Calculated properties

compound	case	theory	remark	lowest of the three local vibrational mode (LVM) frequencies of Cl in the frozen host [cm^-1]	rigid-host ν_vib(Cl) for the middle of the three modes [cm^-1]	highest of the three normal-mode frequencies of chlorine in a rigid host [cm^-1]
one chlorine atom introduced into the amorphous Ta50C25N25 structure	in one cell, at the highest saddle of the easiest endless path, with nearby atoms Ta 2.44, Ta 2.48, C 2.49, Ta 2.51, Ta 2.62, N 2.70, C 2.76, N 2.77, C 2.79, Ta 2.83, Ta 3.00 Å away	DFT (r2SCAN)	a learned potential made the glass; no mode is imaginary here, as the unstable one also moves the host	251	285	397